Formula & Symmetry & System & Theory & Remark & Result & experiment \\
\hline
Au-Cu-Al compound Au$_{6}$CuAl$_{2}$ & Fmmm, No. 69 & (0 1 0) surface plane, 11.2 Å thick & BEEF-vdW & - & E$_{vac}$ − E$_{F}$ 4.80 eV & - \\
BaSr$_{2}$InGaSn$_{2}$ & Imm2, No. 44 & - & r²SCAN & - & D(E) averaged from about 0.4 eV below to about 0.4 eV above E$_{F}$ 0.322 states/eV per atom; E$_{mix}$ (ref. Ba$_{3}$InGaSn$_{2}$ and Sr$_{3}$InGaSn$_{2}$, both Imm2) 15.18 meV atom⁻¹ & - \\
lithium ruthenium oxide LiRuO$_{3}$ & Pnma, No. 62 & (1 0 0) surface plane, 10.3 Å thick & HSEsol & - & computed E$_{gap}$ 0.00 eV & - \\
MgSnSi$_{2}$O$_{6}$ & R3, No. 146 & nanosheet, 1-layer & LDA & doubtful & E$_{vac}$ − E$_{CBM}$ 0.66 eV & - \\
zirconium antimonide ZrSb & Cmcm, No. 63 & (0 1 0) surface plane, 10.4 Å thick & HISS & - & computed E$_{gap}$ 0.00 eV & - \\
Ta2NbVN4 & P-6m2 & - & r²SCAN & - & lattice constant a 2.903 Å; c-axis lattice parameter 11.28 Å; ρ$_{calc}$ 11.34 g cm⁻³; mean nearest-neighbor separation 2.178 Å; min. internuclear distance 2.126 Å & - \\
Pb2CdSe3 & P-3m1 & neutral Cd interstitial, 24-atom cell, from the pure elements & r²SCAN & - & formation energy E$_{f}$ 2.21 eV & - \\
W-Rh-Pt compound WRhPt & I4mm, No. 107 & - & GGA-PBEsol & - & lowest q = 0 optical phonon frequency ν$_{opt}$ (minus sign if imaginary) 113.6 1/cm & - \\
scandium selenide Sc$_{2}$Se & P-3m1, No. 164 & P$_{\mathrm{Se}}$ defect, 1 of 9 replaced & HSE & - & energy of substitution 0.36 eV & - \\
zirconium cobalt silicide ZrCoSi$_{2}$ & Immm, No. 71 & vanadium atom occupying a zirconium lattice site (14-fold site), 1 of 8 replaced & HSE & - & energy of substitution 2.27 eV & - \\
Heusler TiRu$_{2}$Si & - & (1 1 0) surface plane, 10.5 Å thick & GGA-PBEsol & - & D(E) averaged from about 0.2 eV below to about 0.2 eV above E$_{F}$ 0.436 states/eV per atom & - \\
In7AlP2As6 & Pmm2 & N substituting for P (next to 4 In), 1 in 4 & HSE & - & computed largest eigenvalue gap in the neighborhood of the Fermi level 0.365 eV; computed E$_{LUMO}$ − E$_{HOMO}$ 0.365 eV & - \\
In5Te6 & C2/m & neutral C interstitial, 33-atom cell & TASK & - & D(E) averaged from about 0.4 eV below to about 0.4 eV above E$_{F}$ 0.231 states/eV per atom & - \\
Ca-Pt-Zn-Sn compound Ca$_{2}$Pt$_{4}$ZnSn$_{3}$ & P-4m2, No. 115 & - & HSE12s & - & D(E) averaged from about 0.4 eV below to about 0.4 eV above E$_{F}$ 0.423 states/eV per atom & - \\
PbCdHg2Se4 & I-42m & - & HSE & - & E$_{mix}$ (ref. PbCd$_{3}$Se$_{4}$ and PbHg$_{3}$Se$_{4}$, both I-42m) 2.552 meV atom⁻¹ & - \\
LaRu & P63/mmc & - & r²SCAN & - & volume 25.5 Å3/atom & - \\
Gd-Au-Cu compound GdAuCu$_{4}$ & F-43m, No. 216 & neutral Va$_{\mathrm{Au}}$ defect, 24-atom supercell & GGA-PBEsol & - & D(E) averaged from about 0.4 eV below to about 0.4 eV above E$_{F}$ 0.499 states/eV per atom; spin polarization near E$_{F}$ -8.43 %; total spin moment m$_{s}$ of the cell 28.24 μ_B; largest local magnetic moment (spin contribution) 6.980 μ_B & - \\
TiMo2NbC4 & C2/m & (010) surface, 7.7 Å film & vdW-DF3-opt2 & - & D(E) averaged from about 0.2 eV below to about 0.2 eV above E$_{F}$ 0.601 states/eV per atom & - \\
Ta4Nb3 & R-3m & - & PET-OMAD-S (machine-learned potential) & - & volume 17.6 Å3/atom & - \\
Y$_{2}$CN$_{2}$O$_{2}$ & P6$_{3}$/mmc, No. 194 & Al$_{\mathrm{C}}$ defect, 1 of 6 replaced & r²SCAN & - & total spin moment m$_{s}$ of the cell 1 μ_B; largest local magnetic moment (spin contribution) 0.149 μ_B & - \\
Mg-La-Ag-In compound MgLaAgIn & F-43m, No. 216 & Pb$_{\mathrm{In}}$ defect, 1 of 8 replaced & HLE17 & - & D(E) averaged from about 0.4 eV below to about 0.4 eV above E$_{F}$ 1.032 states/eV per atom & - \\
Sc$_{2}$SeS & P6$_{3}$/mmc, No. 194 & - & r²SCAN & - & computed E$_{gap}$ 0.00 eV & - \\
antifluorite lithium oxide & - & - & HISS & - & computed lowest direct bandgap 8.248 eV & - \\
hexagonal magnesium diboride & - & - & r²SCAN & - & lattice constant a 3.071 Å; c-axis lattice parameter 3.504 Å & a = 3.087, c = 3.524 Å (polycrystal) \\